Crystal & Space group & Case & Functional & Remark & Result \\
\hline
IrCo12Ga3 & P4/mmm & - & SevenNet-0 (machine-learned potential) & - & formation energy per atom -0.1 eV atom⁻¹ \\
V2NbGa2 & P4/mbm & - & PBEsol & - & formation energy per atom -0.2 eV atom⁻¹ \\
ZrSeTe & P2$_{1}$/m, monoclinic & - & HSE06+D3(BJ) & doubtful & theoretical E$_{g}$ 0.2 eV \\
HfRuFeGe & F$\bar{4}$3m, cubic & - & SCAN+rVV10 & - & median photon energy hν for optical transitions 2.933 eV \\
MgCdZnSe3 & P63mc & at 3 GPa & HSE06 & - & volume strain ε$_{V}$ -4.984 % \\
C14N2H6SeS & P1 & at 1.5 GPa & r2SCAN+D3(BJ) & - & lowest optical phonon frequency at Γ (imaginary shown as negative) 57.78 cm-1 \\
In$_{3}$AlP$_{4}$ & R$\bar{3}$m, rhombohedral & [0001] axis strained uniaxially by +3% & PBEsol & doubtful & N(E) within ~0.2 eV of E$_{F}$ 0.486 states/eV per atom; strain energy E$_{s}$ 4.226 meV atom⁻¹ \\
MnCu$_{2}$Sn & I4/mmm, tetragonal & - & r2SCAN & not the ground state; doubtful: it includes the strain energy of another functional's geometry & formation energy per atom 0.0 eV atom⁻¹ \\
LiEuBi & P6$_{3}$/mmc, hexagonal & with the lattice vectors of LiBaBi & MGGAC & - & maximum local spin moment 6.656 μ_B \\
Sb$_{2}$Sc$_{2}$Se$_{3}$Te$_{3}$ & R3m, rhombohedral & - & rev-vdW-DF2 & - & theoretical minimum vertical band gap 0.476 eV \\
YTiBr$_{6}$ & Fm$\bar{3}$m, cubic & - & revTPSS & - & magnetic moment 0.1 μB per atom \\
Ba2PdAu3Ga4 & P-4m2 & - & HSE06 & - & lowest optical phonon frequency at Γ (imaginary shown as negative) 25.60 cm-1 \\